DFT results

| compound | symmetry | system | functional | result |
|---|---|---|---|---|
| CaB6C2 | Cmmm, orthorhombic | - | r²SCAN | density 2.36 g/cm³; energy above competing phases 153 meV/atom; cohesive energy 6.27 eV/atom; states at Fermi level 0.02 per eV per atom |
| YNiGe | Pnma, orthorhombic | - | GGA-PBE | theoretical band gap 0.00 eV |
| B2 ScCd | Pm-3m | (111) surface | r²SCAN | work function 3.43 eV |
| CsBiHgTe3 | Cmcm | - | r2SCAN+rVV10 | shear modulus 14 GPa; Young's modulus 35 GPa |
| Cd4SiSe6 | Cc, monoclinic | - | r2SCANh | net moment 0.00 μB per atom |
| BaSrTc2O6 | P6_3/mmc, hexagonal | - | HSE | net moment 0.00 μB per atom |
| NaNi2O4 | P21/m | - | r2SCAN+U | density 4.43 g/cm³; energy above competing phases -2 meV/atom |
| LiVN2 | Pna2_1, orthorhombic | - | HSE | theoretical band gap 2.33 eV |
| AcRhPo | F-43m, cubic | - | r2SCAN+rVV10 | volume 28.6 Å³ per atom |
| RuCd2H6 | Fm-3m | - | r2SCANh | energy of formation -0.05 eV per atom |
| Rh6Te | P4/mmm, tetragonal | - | GGA-PBE | volume 16.1 Å³ per atom |
| Li6Hg2S5 | C2/m, monoclinic | - | r²SCAN | density 3.61 g/cm³; energy above competing phases 29 meV/atom; cohesive energy 3.03 eV/atom |
| LiCaAuGe | F-43m, cubic | - | r²SCAN | energy of formation -0.55 eV per atom |
| MnSe2O5 | C2/c, monoclinic | - | PBEsol+DMFT at 600 K | magnetic ions' share of the states at the poorer edge of the gap by DMFT, taken as 0 if there is no gap or a wide band sets it 2 %; mean lasting moment of the Mn atoms by DMFT 4.9 μB |
| RbAgCl2 | P4/nmm, tetragonal | - | r2SCAN+rVV10 | volume 28.8 Å³ per atom |
| iron triiodide | R-3, rhombohedral | - | r2SCAN+U+rVV10 | net moment 0.00 μB per atom |